First-principles data

We ran RPBE on a single P adatom on Cu(110) (remark: not checked against measurements) and found that its Eb of the adatom relative to the free atom (negative = bound) is -4.205 eV.